Calculated properties

## the insertion of SiH(SiH3) into H3Si-SeH
CCSD(T) at the basis limit results
prereactive complex binding energy: 80.04 kJ/mol
insertion barrier height: -49.32 kJ/mol
ΔE$_{rxn}$: -234.54 kJ/mol

## AlH + H$_3$Si–NH$_2$ insertion reaction
ωB97M-V (PySCF, def2-TZVPD) results
prereactive complex binding energy: 41.56 kJ/mol